DFT results

* Zr2GaC in P63/mmc, (0001) surface: the study of adsorption in HSE06+D4 (starting from r²SCAN's structures) HSE06+D4 adsorption energy of hydrogen -1.689 eV
* Sc8Te in I4/mmm, no. 139: r²SCAN mean atomic volume 24.1 Å³/atom
* Ag8GaAl2(112) surface in C2/m, no. 12: r²SCAN surface energy γ 0.89 J/m²
* ZnMnCl4 in R-3m, no. 166: r²SCAN+U+rVV10 maximum magnetic moment on an individual atom 4.47 Bohr magnetons, magnetization 0.00 T, energy by which FM order is favored over the best competing order -2 meV per magnetic atom
* Pt5Te4 in P2_1/c, no. 14: r²SCAN shear modulus μ 41 GPa, Young's modulus (Y) 110 GPa
* Cu2HgSiSeS3 in Cm, (110) surface: r²SCAN surface energy γ 0.42 J/m²
* Ca2GaPN4(110) surface in I-4, no. 82: r²SCAN (remark: may be polar) surface energy γ 1.63 J/m²
* W6Mo(41-50) surface in R-3, no. 148: r²SCAN WF 4.34 eV
* SrTiGeO5 in P2_1/c, no. 14: HSE06 computed smallest valence-to-conduction band separation at the same k-point 4.87 eV, computed band gap in the presence of spin-orbit coupling 4.75 eV, crystallographic density D_x 4.66 g cm⁻³, decomposition energy ΔE_d (compound minus competing phases) -22 meV/atom
* SrPdCu(101) surface in Imma, no. 74, another cut: r²SCAN surface energy γ 0.76 J/m²
* CuIn3P2S2 in P-4m2, no. 115: r²SCAN formation energy from the elements -0.49 eV/atom
* tristrontium aluminate in R-3, no. 148: HSE06 computed smallest valence-to-conduction band separation at the same k-point 4.96 eV, crystallographic density D_x 4.06 g cm⁻³, decomposition energy ΔE_d (compound minus competing phases) 28 meV/atom [experimental value: Sr3Al2O6 (Pa-3): band gap 6.3 eV]
* Hf2Zn3 in Cmcm, no. 63: r²SCAN shear modulus μ 76 GPa, Young's modulus (Y) 189 GPa
* magnesium tetraboride(210) surface in Pnma, no. 62: r²SCAN+rVV10 IP 4.36 eV
* KAlTe2 in I4/mcm, (110) surface: RPBE (remark: on (110), next to Al and Te) E_ads(dissociated H2, adjacent fragments, RPBE) 1.02 eV
* monoclinic RbTaO3 in C2/m: HSE06 net spin moment 0.00 μ_B/atom
* ordered In1.75Ga0.25Si2O7 in C2, no. 5: r²SCANh computed band-gap energy 4.66 eV
* La3Pt4Al7 in C2/m: r²SCAN+rVV10 formation energy from the elements -0.99 eV/atom
* Nb6Ni16Si7 G phase: RPBE adsorption energy of atomic hydrogen at the GGA-RPBE level -0.90 eV
* HoZr3Ir2 in Fd-3m, (111) surface, slab: large: RPBE adsorption energy of atomic oxygen at the GGA-RPBE level -3.50 eV
* bismuth dioxide in C2/c, no. 15: HSEsol formation energy from the elements -0.98 eV/atom
* B-site ordered inverse spinel nickel ferrite(001) surface in P4_122, no. 91: r²SCAN+U+rVV10 (remark: may be polar) surface energy γ 1.88 J/m²
* Pd5S2(100) surface in C2/c, no. 15: r²SCAN surface energy γ 0.70 J/m²
* Zr4GaN2 in Cmcm, (130) surface: the study of adsorption in HSE06 (starting from r²SCAN's structures) hydrogen adsorption energy calculated with the HSE06 hybrid functional -1.54 eV, nitrogen adsorption energy calculated with the HSE06 hybrid functional -2.43 eV, ΔΔE_ads(H − N) from HSE06 hybrid DFT 0.89 eV
* KLiZnTe2 in I-4m2, no. 119: r²SCAN net spin moment 0.00 μ_B/atom
* CdAlSbS in Pna2_1, no. 33: r²SCAN mean atomic volume 26.9 Å³/atom
* NaLuTi2O6 in Pmn2_1, no. 31: r²SCAN crystallographic density D_x 6.01 g cm⁻³, decomposition energy ΔE_d (compound minus competing phases) 1 meV/atom, cohesive energy (E_coh) 6.48 eV/atom
* strontium scandate in Cmcm, no. 63: r²SCANh computed smallest valence-to-conduction band separation at the same k-point 4.32 eV, crystallographic density D_x 4.58 g cm⁻³, decomposition energy ΔE_d (compound minus competing phases) 34 meV/atom [experimental value: SrSc2O4 (Pnma): density 4.59 g/cm³]
* Li2Sn2S3 in C2/m: r²SCAN+rVV10 formation energy from the elements -0.90 eV/atom
* Ba2HgO3 in R-3m, no. 166: r²SCAN ε_STH − ε_VBM 1.33 eV, hole self-trapping energy 0.58 eV
* SrGaAsO in P63mc: r²SCAN+rVV10 formation energy from the elements -1.82 eV/atom
* Sr2BeP2 in Cmc2_1, no. 36: HSE06 computed smallest valence-to-conduction band separation at the same k-point 1.32 eV